First-principles data

## C54-titanium disilicide, (100) surface, t_film = 6.0 Å
r²SCAN results
work function: 4.01 eV
lab value: TiSi2 (Fddd): work function 3.95 eV

## orthorhombic ZrTa2C3 (Immm), (001) surface, t_film = 9.6 Å
GGA-PBE results
work function: 4.31 eV

## hcp Sr (P63/mmc), (10-10) surface, 7.2 Å film
GGA-PBE results
work function: 2.51 eV
lab value: Sr (Fm-3m): work function 2.76 eV

## rhombohedral Zr3CN (R-3), (0001) surface, t_film = 10.5 Å
GGA-PBE results
work function: 4.11 eV